DFT (r2SCAN) run on Si (Fd-3m), Si-site Tl impurity at the 90-degree Shockley partial dislocation, Burgers vector 1/6⟨112⟩, line along ⟨110⟩, glide plane (111), core structure: glide set, with the single-period reconstruction, one defect per 15.4 Å of line finished: nearest-neighbour distance of Tl in the bulk, charge state -1 = 2.53 Å, Lowdin charge of Tl, bulk defect in charge state -1 = -0.22 e